Within r2SCAN+rVV10, Mn(OH)Cl (P6$_3$mc) is found to have a bulk modulus of 53 GPa.
B11 ZrAg (P4/nmm) was studied in r2SCAN, where its bulk modulus equals 115 GPa.